Computed values

r2SCAN with spin–orbit coupling predicts that FePt5 in P-62m has a magnetic anisotropy constant of -4.57 MJ/m³.
r2SCAN with spin–orbit coupling gives MnGeI4 in C2/m a magnetic anisotropy constant of 0.016 MJ/m³ and a magnetic anisotropy energy of 0.021 meV per magnetic atom.
r2SCAN with spin–orbit coupling predicts that Co2NiPtAl4 in R-3m has a magnetic anisotropy constant of -0.31 MJ/m³ and a magnetic anisotropy energy of -0.098 meV per magnetic atom.
r2SCAN with spin–orbit coupling gives the Ni-Pt compound Ni4Pt3 in R3 a magnetic anisotropy constant of -0.68 MJ/m³ and a magnetic anisotropy energy of -0.095 meV per magnetic atom.
r2SCAN with spin–orbit coupling predicts that the La-Mn-Pt compound La2MnPt9 in P4/mmm has a magnetic anisotropy constant of 0.70 MJ/m³ and a magnetic anisotropy energy of 0.92 meV per magnetic atom.
r2SCAN with spin–orbit coupling gives RbFeOsO6 in P312 a magnetic anisotropy constant of 0.11 MJ/m³ and a magnetic anisotropy energy of 0.098 meV per magnetic atom.
r2SCAN with spin–orbit coupling gives the yttrium bismuth iron oxide Y2BiFeO7 in Imma a magnetic anisotropy constant of 0.13 MJ/m³ and a magnetic anisotropy energy of 0.11 meV per magnetic atom.
r2SCAN with spin–orbit coupling gives TiCoGe in P-62m a magnetic anisotropy constant of -0.18 MJ/m³ and a magnetic anisotropy energy of -0.045 meV per magnetic atom.